r2SCAN meta-GGA gives an O atom (bonded to 1 In, 1 Ga and 1 Zn; to 2 In, 1 Ga and 1 Zn without the defect; 1.54 Å from the defect) at an O vacancy holding one H (charge +1; as H on metal; the missing O was bonded to 1 In and 2 Zn; nearest metals Zn at 1.5 Å, Zn at 1.6 Å, In at 2.5 Å, Ga at 2.9 Å and Zn at 3.4 Å) in underdense amorphous InGaZnO4 of density 5.53 g/cm³ (remark: not checked against measurements; a learned potential made the glass; without the cell's charged background, about 0.2 eV higher per unit of positive charge; with the core hole its sign may differ) an initial-state O 1s binding-energy shift (relative to its element's mean in the defect-free film) of -0.22 eV and an initial-state O 1s binding-energy shift (relative to the same atom without the defect) of -0.11 eV. r2SCAN meta-GGA gives an O atom (neighbours Zn at 1.88 Å (which has 4 O), Zn at 1.94 Å (4 O), Zn at 2.00 Å (4 O); 1.52 Å from the defect) at an O vacancy holding one H (charge -1; as H on metal; the missing O was bonded to 1 Ga and 2 Zn; nearest metals Zn at 1.6 Å, Zn at 1.9 Å, Ga at 2.0 Å, Zn at 2.9 Å and Ga at 3.3 Å) in amorphous In-Ga-Zn oxide (In:Ga:Zn = 1:1:2) (remark: not checked against measurements; a learned potential made the glass; it may ionize in a larger cell; metals trap two of the electrons, and in HSE06 such forms are almost never as stable as charge +1; without the cell's charged background, about 0.2 eV higher per unit of positive charge; with the core hole its sign may differ) an initial-state O 1s binding-energy shift (relative to its element's mean in the defect-free film) of -1.01 eV and an initial-state O 1s binding-energy shift (relative to the same atom without the defect) of -0.86 eV. r2SCAN meta-GGA predicts that an O atom (bonded to 4 In; 3.45 Å from the defect) at an O vacancy (charge 0; the missing O was bonded to 2 In and 2 Ga; nearest metals Ga at 1.8 Å, In at 1.9 Å, Ga at 2.2 Å, In at 2.7 Å and Ga at 3.3 Å) in amorphous In-Ga oxide (In:Ga = 3:1) (remark: not checked against measurements; a learned potential made the glass; it may ionize in a larger cell; with the core hole its sign may differ) has an initial-state O 1s binding-energy shift (relative to its element's mean in the defect-free film) of -0.06 eV and an initial-state O 1s binding-energy shift (relative to the same atom without the defect) of -0.17 eV. r2SCAN meta-GGA predicts that an O atom (bonded to 4 Zn; 3.56 Å from the defect) at interstitial H (charge +1; as a hydroxyl; nearest metals Zn at 2.3 Å, Zn at 2.4 Å, Zn at 2.5 Å, Zn at 2.6 Å and Zn at 2.7 Å) in amorphous In-Zn oxide (In:Zn = 1:3) (remark: not checked against measurements; a learned potential made the glass; without the cell's charged background, about 0.2 eV higher per unit of positive charge; with the core hole its sign may differ) has an initial-state O 1s binding-energy shift (relative to its element's mean in the defect-free film) of 0.34 eV and an initial-state O 1s binding-energy shift (relative to the same atom without the defect) of 0.70 eV. r2SCAN meta-GGA gives an O atom (bonded to 4 In; 3.95 Å from the defect) at interstitial H (charge +1; as a hydroxyl; nearest metals Zn at 2.3 Å, In at 2.6 Å, In at 2.7 Å, In at 2.8 Å and In at 2.8 Å) in In-Zn-O in the amorphous phase (In:Zn at. ratio 2:1) (remark: not checked against measurements; a learned potential made the glass; without the cell's charged background, about 0.2 eV higher per unit of positive charge; with the core hole its sign may differ) an initial-state O 1s binding-energy shift (relative to its element's mean in the defect-free film) of 0.34 eV and an initial-state O 1s binding-energy shift (relative to the same atom without the defect) of 0.23 eV. r2SCAN meta-GGA gives an O atom (bonded to 3 In; 2.81 Å from the defect) at an O vacancy holding one H (charge +1; as H on metal; the missing O was bonded to 3 In; nearest metals In at 2.0 Å, In at 2.3 Å, In at 2.4 Å, In at 3.1 Å and In at 3.6 Å) in a-In–Ga–Zn–O with cation ratio In:Ga:Zn = 10:1:1 (remark: not checked against measurements; a learned potential made the glass; without the cell's charged background, about 0.2 eV higher per unit of positive charge; with the core hole its sign may differ) an initial-state O 1s binding-energy shift (relative to its element's mean in the defect-free film) of -0.11 eV and an initial-state O 1s binding-energy shift (relative to the same atom without the defect) of 0.11 eV. r2SCAN meta-GGA predicts that an O atom (of a hydroxyl; neighbours Zn at 2.00 Å (which has 3 O), Zn at 2.11 Å (4 O), Zn at 2.16 Å (5 O); H at 0.991 Å; 0.99 Å from the defect) at interstitial H (charge -1; as a hydroxyl; nearest metals Zn at 2.3 Å, Zn at 2.6 Å, Zn at 2.6 Å, In at 2.7 Å and Ga at 3.0 Å) in a-In–Ga–Zn–O with cation ratio In:Ga:Zn = 5:1:3 (remark: not checked against measurements; a learned potential made the glass; it may ionize in a larger cell; metals trap two of the electrons, and in HSE06 such forms are almost never as stable as charge +1; without the cell's charged background, about 0.2 eV higher per unit of positive charge; with the core hole its sign may differ) has an initial-state O 1s binding-energy shift (relative to its element's mean in the defect-free film) of 0.45 eV and an initial-state O 1s binding-energy shift (relative to the same atom without the defect) of 0.35 eV. r2SCAN meta-GGA gives an O atom (bonded to 1 Ga and 2 Zn; 3.39 Å from the defect) at an O vacancy holding two H (charge 0; as two H on metals; the missing O was bonded to 3 Ga; nearest metals Ga at 1.6 Å, Ga at 2.2 Å, Ga at 3.1 Å, Zn at 3.2 Å and Ga at 3.3 Å) in Ga-Zn-O in the amorphous phase (Ga:Zn at. ratio 2:1) (remark: not checked against measurements; a learned potential made the glass; with the core hole its sign may differ) an initial-state O 1s binding-energy shift (relative to its element's mean in the defect-free film) of -0.25 eV and an initial-state O 1s binding-energy shift (relative to the same atom without the defect) of 0.36 eV. r2SCAN meta-GGA gives an O atom (bonded to 3 Ga; 3.22 Å from the defect) at interstitial H (charge -1; as a hydroxyl; nearest metals Ga at 2.5 Å, Ga at 2.6 Å, Ga at 2.6 Å, Ga at 2.7 Å and Ga at 3.0 Å) in amorphous Ga2O3 (remark: not checked against measurements; a learned potential made the glass; metals trap two of the electrons, and in HSE06 such forms are almost never as stable as charge +1; without the cell's charged background, about 0.2 eV higher per unit of positive charge; with the core hole its sign may differ) an initial-state O 1s binding-energy shift (relative to its element's mean in the defect-free film) of -0.08 eV and an initial-state O 1s binding-energy shift (relative to the same atom without the defect) of -0.27 eV. r2SCAN meta-GGA gives an O atom (bonded to 1 In, 1 Ga and 1 Zn; 3.37 Å from the defect) at interstitial H (charge -1; as a hydroxyl; nearest metals Zn at 2.7 Å, Ga at 2.7 Å, Zn at 2.7 Å, In at 2.8 Å and In at 3.0 Å) in a-In–Ga–Zn–O with cation ratio In:Ga:Zn = 4:2:3 (remark: not checked against measurements; a learned potential made the glass; metals trap two of the electrons, and in HSE06 such forms are almost never as stable as charge +1; includes a lasting rearrangement of the glass; without the cell's charged background, about 0.2 eV higher per unit of positive charge; with the core hole its sign may differ) an initial-state O 1s binding-energy shift (relative to its element's mean in the defect-free film) of 0.22 eV and an initial-state O 1s binding-energy shift (relative to the same atom without the defect) of -0.14 eV. r2SCAN meta-GGA predicts that an O atom (bonded to 1 In and 3 Zn; 3.62 Å from the defect) at interstitial H (charge -1; as a hydroxyl; nearest metals Ga at 2.5 Å, Zn at 2.7 Å, In at 2.8 Å, Ga at 3.4 Å and Zn at 3.6 Å) in a-In–Ga–Zn–O with cation ratio In:Ga:Zn = 1:1:4 (remark: not checked against measurements; a learned potential made the glass; metals trap two of the electrons, and in HSE06 such forms are almost never as stable as charge +1; includes a lasting rearrangement of the glass; without the cell's charged background, about 0.2 eV higher per unit of positive charge; with the core hole its sign may differ) has an initial-state O 1s binding-energy shift (relative to its element's mean in the defect-free film) of -0.07 eV and an initial-state O 1s binding-energy shift (relative to the same atom without the defect) of 0.23 eV. r2SCAN meta-GGA gives an O atom (bonded to 2 Ga and 1 Zn; 2.75 Å from the defect) at an O vacancy holding two H (charge 0; as two H on metals; the missing O was bonded to 2 Ga and 2 Zn; nearest metals Zn at 1.8 Å, Ga at 2.0 Å, Ga at 2.1 Å, Zn at 2.3 Å and Ga at 3.3 Å) in Ga-Zn-O in the amorphous phase (Ga:Zn at. ratio 5:1) (remark: not checked against measurements; a learned potential made the glass; with the core hole its sign may differ) an initial-state O 1s binding-energy shift (relative to its element's mean in the defect-free film) of 0.62 eV and an initial-state O 1s binding-energy shift (relative to the same atom without the defect) of 0.23 eV. r2SCAN meta-GGA predicts that an O atom (bonded to 3 In and 1 Zn; 2.45 Å from the defect) at interstitial H (charge -1; as H on metal; nearest metals Zn at 1.6 Å, In at 2.3 Å, In at 2.5 Å, Zn at 2.8 Å and In at 3.1 Å) in In-Zn-O in the amorphous phase (In:Zn at. ratio 1:2) (remark: not checked against measurements; a learned potential made the glass; the structure isn't a minimum in HSE06; usually not the lowest form at this charge; includes a lasting rearrangement of the glass; without the cell's charged background, about 0.2 eV higher per unit of positive charge; with the core hole its sign may differ) has an initial-state O 1s binding-energy shift (relative to its element's mean in the defect-free film) of -0.42 eV and an initial-state O 1s binding-energy shift (relative to the same atom without the defect) of -0.45 eV. r2SCAN meta-GGA gives an O atom (bonded to 2 Ga and 1 Zn; 3.63 Å from the defect) at interstitial H (charge -1; as a hydroxyl; nearest metals Zn at 2.2 Å, In at 2.5 Å, In at 2.7 Å, Ga at 3.3 Å and Ga at 3.3 Å) in a-In–Ga–Zn–O with cation ratio In:Ga:Zn = 3:1:2 (remark: not checked against measurements; a learned potential made the glass; the structure isn't a minimum in HSE06; it may ionize in a larger cell; metals trap two of the electrons, and in HSE06 such forms are almost never as stable as charge +1; includes a lasting rearrangement of the glass; without the cell's charged background, about 0.2 eV higher per unit of positive charge; with the core hole its sign may differ) an initial-state O 1s binding-energy shift (relative to its element's mean in the defect-free film) of 0.21 eV and an initial-state O 1s binding-energy shift (relative to the same atom without the defect) of 0.19 eV. r2SCAN meta-GGA predicts that an O atom (bonded to 1 In, 1 Ga and 2 Zn; to 2 In, 1 Ga and 1 Zn without the defect; 3.21 Å from the defect) at an O vacancy holding one H (charge -1; as H on metal; the missing O was bonded to 1 In, 1 Ga and 1 Zn; nearest metals Zn at 1.9 Å, In at 2.2 Å, Ga at 2.4 Å, Ga at 3.0 Å and Ga at 3.4 Å) in amorphous In-Ga-Zn oxide (In:Ga:Zn = 2:1:1) (remark: not checked against measurements; a learned potential made the glass; metals trap two of the electrons, and in HSE06 such forms are almost never as stable as charge +1; includes a lasting rearrangement of the glass; without the cell's charged background, about 0.2 eV higher per unit of positive charge; with the core hole its sign may differ) has an initial-state O 1s binding-energy shift (relative to its element's mean in the defect-free film) of -0.19 eV and an initial-state O 1s binding-energy shift (relative to the same atom without the defect) of -0.40 eV. r2SCAN meta-GGA gives an O atom (bonded to 1 In and 2 Ga; 2.20 Å from the defect) at an O vacancy holding one H (charge +1; as H on metal; the missing O was bonded to 1 In, 2 Ga and 1 Zn; nearest metals Ga at 2.0 Å, Ga at 2.2 Å, Zn at 2.2 Å, In at 2.6 Å and Ga at 2.9 Å) in amorphous In-Ga-Zn oxide (In:Ga:Zn = 2:3:1) (remark: not checked against measurements; a learned potential made the glass; includes a lasting rearrangement of the glass; without the cell's charged background, about 0.2 eV higher per unit of positive charge; with the core hole its sign may differ) an initial-state O 1s binding-energy shift (relative to its element's mean in the defect-free film) of 0.30 eV and an initial-state O 1s binding-energy shift (relative to the same atom without the defect) of 0.76 eV. r2SCAN meta-GGA gives an O atom (bonded to 1 Ga and 3 Zn; 3.31 Å from the defect) at interstitial H (charge +1; as a hydroxyl; nearest metals Zn at 2.4 Å, Ga at 2.4 Å, In at 2.4 Å, Ga at 2.8 Å and In at 2.8 Å) in amorphous In-Ga-Zn oxide (In:Ga:Zn = 1:2:1) (remark: not checked against measurements; a learned potential made the glass; without the cell's charged background, about 0.2 eV higher per unit of positive charge; with the core hole its sign may differ) an initial-state O 1s binding-energy shift (relative to its element's mean in the defect-free film) of 0.48 eV and an initial-state O 1s binding-energy shift (relative to the same atom without the defect) of 0.02 eV. r2SCAN meta-GGA predicts that an O atom (bonded to 3 In and 1 Zn; 2.86 Å from the defect) at interstitial H (charge -1; as H on metal; nearest metals Zn at 1.8 Å, In at 1.8 Å, Zn at 3.0 Å, Ga at 3.0 Å and In at 3.0 Å) in a-In–Ga–Zn–O with cation ratio In:Ga:Zn = 2:1:2 (remark: not checked against measurements; a learned potential made the glass; usually not the lowest form at this charge; includes a lasting rearrangement of the glass; without the cell's charged background, about 0.2 eV higher per unit of positive charge; with the core hole its sign may differ) has an initial-state O 1s binding-energy shift (relative to its element's mean in the defect-free film) of 0.21 eV and an initial-state O 1s binding-energy shift (relative to the same atom without the defect) of -0.14 eV. r2SCAN meta-GGA predicts that an O atom (bonded to 2 In and 1 Ga; 2.86 Å from the defect) at an O vacancy holding one H (charge +1; as H on metal; the missing O was bonded to 1 In and 2 Ga; nearest metals Ga at 1.7 Å, In at 2.2 Å, Ga at 2.8 Å, In at 3.4 Å and Ga at 3.6 Å) in In-Ga-O in the amorphous phase (In:Ga at. ratio 1:1) (remark: not checked against measurements; a learned potential made the glass; includes a lasting rearrangement of the glass; without the cell's charged background, about 0.2 eV higher per unit of positive charge; with the core hole its sign may differ) has an initial-state O 1s binding-energy shift (relative to its element's mean in the defect-free film) of -0.43 eV and an initial-state O 1s binding-energy shift (relative to the same atom without the defect) of -0.28 eV. r2SCAN meta-GGA gives an O atom (bonded to 2 In and 1 Zn; 2.40 Å from the defect) at interstitial H (charge -1; as H on metal; nearest metals In at 2.0 Å, In at 2.0 Å, Zn at 2.8 Å, In at 2.9 Å and In at 3.8 Å) in In-Zn-O in the amorphous phase (In:Zn at. ratio 1:1) (remark: not checked against measurements; a learned potential made the glass; usually not the lowest form at this charge; without the cell's charged background, about 0.2 eV higher per unit of positive charge; with the core hole its sign may differ) an initial-state O 1s binding-energy shift (relative to its element's mean in the defect-free film) of -0.17 eV and an initial-state O 1s binding-energy shift (relative to the same atom without the defect) of -0.03 eV. r2SCAN meta-GGA gives an O atom (bonded to 4 In; 3.68 Å from the defect) at an O vacancy (charge 0; the missing O was bonded to 3 In; nearest metals In at 1.7 Å, In at 2.1 Å, In at 2.3 Å, In at 3.3 Å and In at 4.0 Å) in amorphous In2O3 (remark: not checked against measurements; a learned potential made the glass; the structure isn't a minimum in HSE06; it may ionize in a larger cell; with the core hole its sign may differ) an initial-state O 1s binding-energy shift (relative to its element's mean in the defect-free film) of -0.16 eV and an initial-state O 1s binding-energy shift (relative to the same atom without the defect) of -0.20 eV. r2SCAN meta-GGA gives an O atom (bonded to 2 Ga and 1 Zn; 2.93 Å from the defect) at an O vacancy holding one H (charge +1; as H on metal; the missing O was bonded to 3 Ga; nearest metals Ga at 1.8 Å, Ga at 2.3 Å, Ga at 2.8 Å, Ga at 3.0 Å and Ga at 3.1 Å) in a-In–Ga–Zn–O with cation ratio In:Ga:Zn = 1:4:1 (remark: not checked against measurements; a learned potential made the glass; without the cell's charged background, about 0.2 eV higher per unit of positive charge; with the core hole its sign may differ) an initial-state O 1s binding-energy shift (relative to its element's mean in the defect-free film) of 0.07 eV and an initial-state O 1s binding-energy shift (relative to the same atom without the defect) of -0.09 eV.